Calculated properties

IrNiY2 in #225 | r²SCAN | energy of formation: -0.65 eV/atom